DFT-HSE06 run on Al3F11 in C2/m finished: calculated band gap = 6.94 eV
DFT-r2SCAN run on AlB2 in P6/mmm finished: formation energy = -0.04 eV/atom [lab value: formation enthalpy -67 kJ/mol (hexagonal)]
GW (G0W0 from r²SCAN) run on Li6ZnGeSi2Te2Se8 in C2, start: r²SCAN finished: calculated band gap = 3.34 eV
DFT-r2SCAN run on Ba3ZnO4 in Pmc2_1, (100) slab finished: surface energy = 0.53 J/m2
DFT-HSE06 run on ZnGaPS in Pmn2_1 finished: volume = 20.2 Å³/atom
r²SCAN+rVV10 run on Rb3TaSe4 in Pmn2_1 finished: volume = 36.7 Å³/atom
DFT-r2SCAN run on chalcopyrite GaAlAs2 in I-42d finished: volume = 22.8 Å³/atom
the study of a defect (r²SCAN, against HSE06's band edges) run on Ca4HfZr3S12 in R3, sodium-on-calcium substitution finished: defect's formation energy in mid-gap, under the growth that favours it = 0.15 eV
r²SCAN+rVV10 run on Rb2MgCl4 in I4/mmm finished: bulk modulus = 26 GPa
r²SCAN+rVV10 run on CsIn2GaTh3Te3 in Cm, (001) slab, terminated at a different atomic plane finished: surface energy = 0.45 J/m2
r²SCAN+U run on MgFe5V6O24 in P1 finished: calculated band gap = 0.37 eV
DFT-r2SCAN run on CuBe7Zn4 in R-3m finished: volume = 10.1 Å³/atom
DFT-PBEsol run on Ni3Al2Ge2 in R-3m finished: volume = 13.2 Å³/atom
HSE06+D3 run on Cs2Ag2TeS in Pmma finished: calculated least direct gap = 1.91 eV, calculated band gap with spin-orbit coupling = 1.72 eV, density = 6.04 g/cm³, energy above competing phases = 27 meV/atom
r²SCAN+U run on WPoO6 in R-3 finished: bulk modulus = 70 GPa
DFT-r2SCAN run on CaPt3O6 in Cmmm finished: density = 10.09 g/cm³, energy above competing phases = -37 meV/atom, cohesive energy = 4.86 eV/atom
DFT-r2SCAN run on LiTlAgInSe4 in I-4 finished: electronic permittivity by r2SCAN = 7.88
RPBE run on CoCuZn2Sb2 in I-42d, (112) slab (remark: relaxed again to a volume 9% larger than its try's) finished: adsorption energy of H by RPBE = -0.31 eV
band alignment in G0W0 (on r²SCAN's bands) run on Rb2BaCr2O8 in R-3m, (0001) surface finished: ionisation energy by G0W0 at the most stable face = 6.64 eV, electron affinity by G0W0 at the most stable face = 1.02 eV
RPBE run on Ta2TcB2 in Cmmm, (111) slab (remark: on (111), next to B, Ta and Tc) finished: energy of N2's fragments side by side in RPBE = -1.73 eV
G0W0 from r²SCAN (with r²SCAN's spin-orbit coupling added) run on MgSc2HfTe6 in P-31m finished: calculated least direct gap by G0W0 with spin-orbit coupling = 1.87 eV, calculated excess of the least direct gap over the band gap by G0W0 with spin-orbit coupling = 0.73 eV
r²SCAN+rVV10 run on Ti3Os5Ge2 in R-3m, (11-20) slab finished: work function = 4.79 eV
DFT-r2SCAN run on RhCu12Ga3 in P4/mmm finished: bulk modulus = 161 GPa
r²SCAN+rVV10, for its lowest face run on NaCaMgZrCo3Si3 in P4/nmm finished: surface energy = 0.27 J/m², work function = 2.66 eV
DFT-r2SCAN run on GdY2Sc3O6(O2)3 in P1 finished: volume = 11.8 Å³/atom
DFT-r2SCAN run on Cu2HgSnTe4 in I-42m finished: magnetic moment = 0.00 μB/atom
DFT-PBEsol run on YGe15Si2 in P-3m1 finished: formation energy = -0.07 eV/atom
DFT-r2SCAN run on GaAl8N9 in P3m1 finished: magnetic moment = 0.00 μB/atom
r²SCAN+U run on Ca4LaV3O13 in P2_1/m finished: formation energy = -3.12 eV/atom
DFT-r2SCAN run on LaAg2In in Fm-3m, neutral indium-site vacancy finished: change of the net moment by a vacancy = 0.00 μB
DFT-r2SCAN run on NdMg2Ni in Cmcm finished: shear modulus = 27 GPa, Young's modulus = 69 GPa
DFT-r2SCAN run on Pb2IrO6 in P4_2/mnm, (101) slab finished: work function = 4.64 eV